Simulation summary

According to LAK on r2SCAN geometries, an O atom (bonded to 3 In and 1 Zn at 1.97 to 2.29 Å) in a-InGaZnO4 model prepared by cooling at 3 K/ps (defect-free quenched configuration #4) (remark: such values missed their lab check; a learned potential made the glass) has a ¹⁷O quadrupole coupling C_Q (eQV_zz/h) of -1.56 MHz.

At the HSE06-D3(BJ)//r2SCAN+rVV10 level, the reaction O-SiCl3* + NH3 → O-SiCl2(NH2)* + HCl (co-reactant's ligand exchange; following O-H* + SiCl4 → O-SiCl3* + HCl; the grafted Si is bonded to one O of the surface) on hydroxylated (101) surface of α-cristobalite SiO2, 4.9 OH nm⁻², all single silanols (1.63 nm² surface cell) (remark: not checked against measurements; that state lies past the path's highest saddle) shows an adsorption energy prior to reaction, negative for binding of -0.72 eV.

According to DFT (LDA), perovskite SrHfO3 with 1 Sc for Hf and 1 interstitial H in 8 formula units (lowest arrangement found, stress-free, space group P1, pseudocubic axes a ≤ b ≤ c) (remark: the same calculation in PBEsol on the r2SCAN+rVV10 structure missed its lab check) has an ε_∞,aa of 4.45, a clamped-ion permittivity along the b axis of 4.45 and a high-frequency dielectric constant along c of 4.37.

At the r2SCAN with HSE06 band edges level, an iron dopant on a gallium site (Fe_{Ga}) in alpha-gallia (space group R-3c) (remark: less sure for a partly filled d or f shell; a charge may not be stable; the host's gap may be too narrow; this method missed its lab check) shows a (2+/1+) level relative to the valence band maximum of 1.49 eV, a (2+/1+) level's depth below the conduction band minimum of 3.15 eV, a (1+/0) level relative to the valence band maximum of 1.60 eV and a (1+/0) level's depth below the conduction band minimum of 3.04 eV.